Calculated properties

crystal, space group, theory, magnetization M [Bohr magnetons per atom]
Mg2RuZn, "F-43m, No. 216", DFT (r2SCAN), 0.00